DFT results

Crystal  Case  Functional  Remark  Transition-state level, with the zero of energy at the separated reactants [eV]
amorphous HfO2 with 6.7 OH per nm²  reaction [C2H5S]* + HfCl4 → Cl* + [C2H5S]HfCl3 at a full inhibitor layer of ethanethiol (bound by EtSH + OH* → C2H5S* + H2O; 3.3 per nm²), 1.19 nm² cell  ωB97M-V//r2SCAN+rVV10  not checked against measurements; from a constrained structure, not a true saddle; one patch of a glass that a learned potential made; the constraint may raise the top; the products lie above the transition state  -0.68